Calculated properties

According to DFT (PBEsol), monoclinic ordered Ga$_{0.5}$In$_{1.5}$O$_3$ [Pm, monoclinic] (+2% uniaxial deformation along [100]) has a maximum distance from O to its first-shell neighbors of 2.330 Å and an average transverse strain of -0.721 %.
At the DFT (PBEsol) level, orthorhombic Ta$_2$O$_5$ [Pbam, orthorhombic] ((001) biaxial strain, ε = -1%) shows a maximum distance from O to its first-shell neighbors of 2.034 Å and an ε$_⊥$ (normal to the (001) plane) of -0.351 %.
According to DFT-LDA, monoclinic CuIn$_2$Al$_3$O$_8$ [Cm, monoclinic] ((001) biaxial strain, ε = -1.5%) has a maximum distance from O to its first-shell neighbors of 2.100 Å and an ε$_⊥$ (normal to the (001) plane) of 1.699 %.
At the DFT (PBE) level, orthorhombic ordered Cd$_{0.5}$Zn$_{0.5}$O [Pmc2$_1$, orthorhombic] (+2% uniaxial deformation along [001]) shows a maximum distance from O to its first-shell neighbors of 2.247 Å and an average transverse strain of -0.693 %.